* cyclo[CH2CH2CH2CH2CH2CH] adsorbed on Mo/Si-terminated tetragonal MoSi2(110): r²SCAN+rVV10//rev-vdW-DF2 (remark: the same calculation in rev-vdW-DF2 missed its lab check) formation energy relative to CH4(g) and H2(g) 4.39 eV
* SiOC(CH3)(CHC(CH3)(O)) adsorbed on Ni/Si-terminated NiSi(010) (axes b < a < c): RPBE//rev-vdW-DF2 (remark: the same calculation in rev-vdW-DF2 missed its lab check; some starts fell apart, so it may be short-lived) formation energy w.r.t. CH4(g) + H2O(g) + SiH4(g) + H2(g) 4.95 eV